First-principles data

formula	system	method	remark	molecular adsorption energy, E(surface + molecule) − E(surface) − E(molecule) [eV]
Ru(0001), with a quarter layer of O in hcp hollows (2×2)	MoO2Cl2 adsorbed on a full inhibitor layer of aniline (bound by aniline → C6H6N* + ½ H2; 4.0 per nm²), 1.76 nm² cell	r2SCAN+rVV10	not checked against measurements	-0.73
amorphous HfO2 surface bearing 6.7 OH groups per nm²	tetraisopropoxohafnium adsorbed on a full inhibitor layer of aniline (bound by aniline + OH* → C6H6N* + H2O; 4.2 per nm²), 1.19 nm² periodic slab model	r2SCAN+rVV10	not checked against measurements; crowded by its periodic images; one patch of a glass that a learned potential made	-1.05
clean Cu(100)	MoCl5 adsorbed on a full inhibitor layer of (dimethylamino)trimethylsilane (bound by SiMe3(NMe2) → SiC5H14N* + ½ H2; 2.0 per nm²), 1.01 nm² periodic slab model	optB88-vdW//r2SCAN+rVV10	not checked against measurements; the adsorbed precursor is ionized, so this holds only at about one per cell	-1.69
Cu2O(100) slab with 5.6 bridge-bonded OH per nm² (native Cu oxide model)	HfCl4 adsorbed on a full inhibitor layer of 3-hexyne (bound by hexyne + H* → C6H11*; 2.8 per nm²), 1.43 nm² periodic slab model	HSE06-D3(BJ)//r2SCAN+rVV10	not checked against measurements; includes a rearrangement of the surface; it binds more strongly between the inhibitors	-1.39
a-WO3 with 4.1 OH/nm² (W native oxide model)	H2O adsorbed on a full inhibitor layer of ethanol (bound by EtOH + OH* → C2H5O* + H2O; 3.4 per nm²), 1.46 nm² periodic slab model	ωB97M-V//r2SCAN+rVV10	r2SCAN+rVV10 missed its lab check on layers' densities and losses; one patch of a glass that a learned potential made	-0.52
Mo(110), with half a layer of O in threefold hollows (2×1)	tetrakis(dimethylamido)hafnium adsorbed on a full inhibitor layer of butanethiol (bound by BuSH → C4H9S* + ½ H2; 5.0 per nm²), 1.82 nm² cell	optB88-vdW//r2SCAN+rVV10	not checked against measurements	-0.94
clean TiN(100)	Mo(CO)6 adsorbed on a full inhibitor layer of diethyl sulfide (bound by Et2S → C2H5S* + C2H5*; 2.2 per nm²), 1.78 nm² periodic slab model	rev-vdW-DF2//r2SCAN+rVV10	not checked against measurements	-0.84
clean Co(0001)	MoCl5 adsorbed on a full inhibitor layer of ethanol (bound by EtOH → C2H5O* + ½ H2; 5.4 per nm²), 1.47 nm² periodic slab model	optB88-vdW//r2SCAN+rVV10	not checked against measurements; it binds more strongly between the inhibitors; the adsorbed precursor is ionized, so this holds only at about one per cell	-1.74